DFT results

The recoil ejection of F from the surface of Si(100)-(2×1), with one H on each dimer atom, then modified (H replaced by F: 0.8 per nm²) (kick along the outward normal to the F atom, which has 1 F-Si bond to the surface and is outermost, 1.18 nm² cell at 0 K) was studied in r²SCAN (remark: Bader's method divides the host's own bonds unreliably), where its average Bader charge on the bonded Si neighbours prior to recoil equals 0.77 e.